DFT results

r2SCAN meta-GGA predicts that Sc5Rh3 [P63/mcm] has an atomic volume of 18.8 Å^3/atom.
r2SCAN meta-GGA predicts that HfRh$_{2}$Pd [P4/mmm, #123] has a shear modulus μ of 110 GPa, an E-modulus of 283 GPa, a Poisson's ratio of 0.29, a ρ of 13.4 g/cm³, a bulk modulus of 224 GPa and a Ranganathan–Ostoja-Starzewski anisotropy index of 0.47.